Simulation summary

formula & symmetry & method & result \\
\hline
Al$_{2}$GaN$_{2}$P & P3m1 & DFT-HSE06 & elastic tensor component C$_{33}$ 296.8 GPa; elastic tensor component C$_{44}$ 63.14 GPa; Poisson's ratio (Hill) 0.270; empirical-model Hv 11.90 GPa \\
ScZr2Al & P4/mmm & DFT-PBEsol & elastic tensor component C$_{33}$ 136.7 GPa; elastic tensor component C$_{44}$ 68.71 GPa; Poisson's ratio (Hill) 0.268 \\
AgIn$_{3}$Sb$_{2}$Te$_{2}$ & P-4m2 & N12 & elastic tensor component C$_{33}$ 54.10 GPa; elastic tensor component C$_{44}$ 23.29 GPa; Poisson's ratio (Hill) 0.306 \\
C$_{3}$Hf$_{3}$N$_{2}$Nb$_{2}$ & I4/mmm & DFT-PBEsol & elastic tensor component C$_{33}$ 591.7 GPa; elastic tensor component C$_{44}$ 157.5 GPa; Poisson's ratio (Hill) 0.222; longitudinal wave speed c$_{L}$ in a polycrystal 6.901 km/s; S-wave velocity of the polycrystalline material 4.124 km/s; Debye characteristic temperature from elastic data 603.1 K \\
MnPdSi$_{2}$Y & I-4m2 & DFT-PBEsol & elastic tensor component C$_{33}$ 247.2 GPa; elastic tensor component C$_{44}$ 91.10 GPa; Poisson's ratio (Hill) 0.263; longitudinal wave speed c$_{L}$ in a polycrystal 6.404 km/s; S-wave velocity of the polycrystalline material 3.631 km/s; Debye characteristic temperature from elastic data 479.9 K \\
Ca$_{2}$GaIr$_{2}$Si & P4mm & DFT-r2SCAN & elastic tensor component C$_{33}$ 87.01 GPa; elastic tensor component C$_{44}$ 40.19 GPa; Poisson's ratio (Hill) 0.221; longitudinal wave speed c$_{L}$ in a polycrystal 4.384 km/s; S-wave velocity of the polycrystalline material 2.623 km/s; Debye characteristic temperature from elastic data 316.5 K \\
PdPt$_{2}$Sr$_{4}$ & R-3m & DFT-HSE06 & elastic tensor component C$_{33}$ 59.94 GPa; elastic tensor component C$_{44}$ 25.65 GPa; highest zone-center phonon frequency of the computed cell 138.1 cm⁻¹; Poisson's ratio (Hill) 0.292; longitudinal wave speed c$_{L}$ in a polycrystal 3.111 km/s; S-wave velocity of the polycrystalline material 1.685 km/s \\
Bi$_{2}$GaHf$_{6}$ & P-62m & DFT-PBEsol & elastic tensor component C$_{33}$ 152.2 GPa; elastic tensor component C$_{44}$ 65.42 GPa; Poisson's ratio (Hill) 0.298; longitudinal wave speed c$_{L}$ in a polycrystal 3.770 km/s; S-wave velocity of the polycrystalline material 2.022 km/s; Debye characteristic temperature from elastic data 242.1 K \\
TiZnZr$_{4}$ & P4/mmm & DFT-PBEsol & elastic tensor component C$_{33}$ 132.2 GPa; elastic tensor component C$_{44}$ 45.00 GPa; Poisson's ratio (Hill) 0.353; longitudinal wave speed c$_{L}$ in a polycrystal 4.703 km/s; S-wave velocity of the polycrystalline material 2.239 km/s; Debye characteristic temperature from elastic data 276.7 K \\
Ge$_{2}$Mg$_{4}$PdPt & P-6m2 & DFT-PBEsol & elastic tensor component C$_{33}$ 148.7 GPa; elastic tensor component C$_{44}$ 44.51 GPa; Poisson's ratio (Hill) 0.269; longitudinal wave speed c$_{L}$ in a polycrystal 4.928 km/s; S-wave velocity of the polycrystalline material 2.769 km/s; Debye characteristic temperature from elastic data 352.8 K \\
Cu$_{4}$P$_{2}$Sc & R-3m & DFT-PBEsol & elastic tensor component C$_{33}$ 209.6 GPa; elastic tensor component C$_{44}$ 51.18 GPa; Poisson's ratio (Hill) 0.343; longitudinal wave speed c$_{L}$ in a polycrystal 5.609 km/s; S-wave velocity of the polycrystalline material 2.744 km/s; Debye characteristic temperature from elastic data 389.4 K \\
AlNi$_{4}$ & I4/m & DFT-PBEsol & elastic tensor component C$_{33}$ 278.7 GPa; elastic tensor component C$_{44}$ 123.8 GPa; Poisson's ratio (Hill) 0.322; longitudinal wave speed c$_{L}$ in a polycrystal 6.320 km/s; S-wave velocity of the polycrystalline material 3.240 km/s; Debye characteristic temperature from elastic data 488.6 K \\
Ge$_{2}$TaZr$_{2}$ & P4/mbm & DFT-PBEsol & elastic tensor component C$_{33}$ 229.6 GPa; elastic tensor component C$_{44}$ 120.3 GPa; highest zone-center phonon frequency of the computed cell 289.6 cm⁻¹; Poisson's ratio (Hill) 0.239; longitudinal wave speed c$_{L}$ in a polycrystal 5.583 km/s; S-wave velocity of the polycrystalline material 3.269 km/s \\
AsHgP & R3m & DFT-PBEsol & elastic tensor component C$_{33}$ 16.02 GPa; elastic tensor component C$_{44}$ 4.62 GPa; Poisson's ratio (Hill) 0.277 \\
Pt8Cu & I4/mmm & DFT-HSE06 & elastic tensor component C$_{33}$ 338.6 GPa; elastic tensor component C$_{44}$ 105.4 GPa; Poisson's ratio (Hill) 0.356 \\
NbPt$_{3}$S$_{8}$ & P-3m1 & r²SCAN+D3(BJ) & elastic tensor component C$_{33}$ 30.68 GPa; elastic tensor component C$_{44}$ 15.02 GPa; highest zone-center phonon frequency of the computed cell 350.6 cm⁻¹; Poisson's ratio (Hill) 0.287 \\
NTiW & I4$_{1}$md & DFT-PBEsol & elastic tensor component C$_{33}$ 352.4 GPa; elastic tensor component C$_{44}$ 114.0 GPa; Poisson's ratio (Hill) 0.292; longitudinal wave speed c$_{L}$ in a polycrystal 6.182 km/s; S-wave velocity of the polycrystalline material 3.350 km/s; Debye characteristic temperature from elastic data 489.9 K \\
FeHf$_{4}$Si & P4/mcc & DFT-PBEsol & elastic tensor component C$_{33}$ 160.2 GPa; elastic tensor component C$_{44}$ 38.69 GPa; Poisson's ratio (Hill) 0.360; longitudinal wave speed c$_{L}$ in a polycrystal 3.904 km/s; S-wave velocity of the polycrystalline material 1.824 km/s; Debye characteristic temperature from elastic data 233.4 K \\
Al$_{3}$PdZr$_{2}$ & P6$_{3}$/mmc & DFT-PBEsol & elastic tensor component C$_{33}$ 226.3 GPa; elastic tensor component C$_{44}$ 81.12 GPa; Poisson's ratio (Hill) 0.248; longitudinal wave speed c$_{L}$ in a polycrystal 6.308 km/s; S-wave velocity of the polycrystalline material 3.649 km/s; Debye characteristic temperature from elastic data 469.4 K \\
Ni$_{2}$SbSc & P6$_{3}$/mmc & DFT-PBEsol & elastic tensor component C$_{33}$ 192.4 GPa; elastic tensor component C$_{44}$ 66.84 GPa; Poisson's ratio (Hill) 0.296; longitudinal wave speed c$_{L}$ in a polycrystal 5.450 km/s; S-wave velocity of the polycrystalline material 2.934 km/s; Debye characteristic temperature from elastic data 392.2 K \\
Ni$_{12}$Pt$_{2}$Si$_{7}$ & P-6 & DFT-PBEsol & elastic tensor component C$_{33}$ 219.9 GPa; elastic tensor component C$_{44}$ 91.99 GPa; Poisson's ratio (Hill) 0.359 \\
NbNi$_{2}$Si$_{2}$ & I4/mmm & DFT-PBEsol & elastic tensor component C$_{33}$ 334.9 GPa; elastic tensor component C$_{44}$ 91.58 GPa; Poisson's ratio (Hill) 0.316; longitudinal wave speed c$_{L}$ in a polycrystal 6.833 km/s; S-wave velocity of the polycrystalline material 3.545 km/s; Debye characteristic temperature from elastic data 506.9 K \\
AlY$_{2}$Zn$_{2}$ & P4/mbm & DFT-PBEsol & elastic tensor component C$_{33}$ 104.1 GPa; elastic tensor component C$_{44}$ 53.33 GPa; Poisson's ratio (Hill) 0.280; longitudinal wave speed c$_{L}$ in a polycrystal 4.760 km/s; S-wave velocity of the polycrystalline material 2.631 km/s; Debye characteristic temperature from elastic data 316.7 K \\
Al$_{2}$Rh$_{3}$W & P4/mmm & DFT-PBEsol & elastic tensor component C$_{33}$ 357.6 GPa; elastic tensor component C$_{44}$ 162.2 GPa; Poisson's ratio (Hill) 0.265; longitudinal wave speed c$_{L}$ in a polycrystal 6.204 km/s; S-wave velocity of the polycrystalline material 3.511 km/s; Debye characteristic temperature from elastic data 487.8 K \\
Y5Ag & P4/mmm & DFT-PBEsol & elastic tensor component C$_{33}$ 65.72 GPa; elastic tensor component C$_{44}$ 36.43 GPa; Poisson's ratio (Hill) 0.274; longitudinal wave speed c$_{L}$ in a polycrystal 3.886 km/s; S-wave velocity of the polycrystalline material 2.168 km/s; Debye characteristic temperature from elastic data 235.6 K \\
LaScNi2Si2 & P-3m1 & DFT-PBEsol & elastic tensor component C$_{33}$ 180.1 GPa; elastic tensor component C$_{44}$ 59.08 GPa; Poisson's ratio (Hill) 0.261; longitudinal wave speed c$_{L}$ in a polycrystal 5.995 km/s; S-wave velocity of the polycrystalline material 3.409 km/s; Debye characteristic temperature from elastic data 438.1 K \\
IrPtTe$_{6}$ & R-3 & DFT-PBEsol & elastic tensor component C$_{33}$ 110.8 GPa; elastic tensor component C$_{44}$ 35.83 GPa; Poisson's ratio (Hill) 0.300; longitudinal wave speed c$_{L}$ in a polycrystal 3.725 km/s; S-wave velocity of the polycrystalline material 1.991 km/s; Debye characteristic temperature from elastic data 227.4 K \\
AlPt$_{5}$ & P-62m & DFT-PBEsol & elastic tensor component C$_{33}$ 357.9 GPa; elastic tensor component C$_{44}$ 50.23 GPa; Poisson's ratio (Hill) 0.392; longitudinal wave speed c$_{L}$ in a polycrystal 4.258 km/s; S-wave velocity of the polycrystalline material 1.798 km/s; Debye characteristic temperature from elastic data 246.3 K \\
NbZn$_{3}$Zr$_{4}$ & P4/mmm & DFT-PBEsol & elastic tensor component C$_{33}$ 138.7 GPa; elastic tensor component C$_{44}$ 62.98 GPa; Poisson's ratio (Hill) 0.344 \\
Al$_{5}$LaY$_{4}$ & P4/mmm & DFT-PBEsol & elastic tensor component C$_{33}$ 85.49 GPa; elastic tensor component C$_{44}$ 66.21 GPa; Poisson's ratio (Hill) 0.255; longitudinal wave speed c$_{L}$ in a polycrystal 5.081 km/s; S-wave velocity of the polycrystalline material 2.915 km/s; Debye characteristic temperature from elastic data 337.2 K \\
RbLiWO4 & I-4 & DFT-PBEsol & elastic tensor component C$_{33}$ 22.93 GPa; elastic tensor component C$_{44}$ 7.10 GPa; Poisson's ratio (Hill) 0.280; longitudinal wave speed c$_{L}$ in a polycrystal 2.844 km/s; S-wave velocity of the polycrystalline material 1.572 km/s; Debye characteristic temperature from elastic data 196.9 K \\
Al$_{3}$Nb$_{2}$Pt & P6$_{3}$/mmc & DFT-PBEsol & elastic tensor component C$_{33}$ 339.4 GPa; elastic tensor component C$_{44}$ 106.3 GPa; Poisson's ratio (Hill) 0.247; longitudinal wave speed c$_{L}$ in a polycrystal 6.242 km/s; S-wave velocity of the polycrystalline material 3.616 km/s; Debye characteristic temperature from elastic data 480.3 K \\